[DFT (r2SCAN)] Y2Ni4In3 (space group Cmce): L* value = 76, CIE a* = 3, yellowness (b*) = 1, CIELAB chroma C* = 3
[DFT (r2SCAN)] orthorhombic BaNi5Si3 (space group No. 63): L* value = 79, CIE a* = 2, yellowness (b*) = 4, CIELAB chroma C* = 5
[DFT (r2SCAN)] tetragonal RhIrPt6 (space group No. 123): L* value = 90, CIE a* = 0.00, yellowness (b*) = 2, CIELAB chroma C* = 2
[DFT (r2SCAN)] Hf4RhZn3 (space group P4/mmm): L* value = 79, CIE a* = 0.00, yellowness (b*) = 3, CIELAB chroma C* = 3